First-principles data

- C11H11N3O [P21]: r²SCAN+rVV10 b-axis electron effective mass 7.7 m_0, conduction-band effective mass at 19° from [101] 13 m_0
- BaCu2P2S6 [P-1]: DFT (r2SCAN) conduction-band effective mass at 15° from [1−11] 0.56 m_0, conduction-band effective mass at 16° from [11−1] 1.1 m_0, conduction-band effective mass at 23° from [1−10] 1.3 m_0
- actinium aluminum plutonium oxide AcAlPuO6 [P312]: DFT (r2SCAN) effective mass of electrons in the (001) plane 23 m_0, m_e* along c 49 m_0
- Cs3ScSb2 [Ibam]: r²SCAN+rVV10 effective electron mass in the a direction 0.60 m_0, b-axis electron effective mass 0.89 m_0, m_e* along c 1.1 m_0